[PBEsol] (11-20) hexagonal RuMo surface (P-6m2), 9.6 Å film: work function Φ = 4.34 eV